{"formula": "CoNi2RhAl4", "sg": "Fmm2, orthorhombic", "xc": "DFT-LDA", "remark": "doubtful: it includes the strain energy of another functional's geometry", "energy relative to the Pmmm order [meV/atom]": 7.286}